Ti$_3$Pt$_3$Ge$_2$Si [#119] by r2SCAN => formation energy from the elements -1.01 eV per atom